r2SCAN+rVV10 predicts that Ag₃ScSb₂S₆ (R3̄, No. 148) has a computed E_g (direct) of 1.90 eV. r2SCAN predicts that CsBaSr2Mg7Al9N16 (P1) has a rigidity modulus of 93 GPa and an elastic modulus (E) of 229 GPa. r2SCAN gives intermetallic RuGaAl (P4/nmm, No. 129) a net spin moment of 0.00 Bohr magnetons per atom. r2SCAN gives beryllium palladium selenide (BePdSe₂) (P4₂/mmc, No. 131) a rigidity modulus of 26 GPa and an elastic modulus (E) of 71 GPa.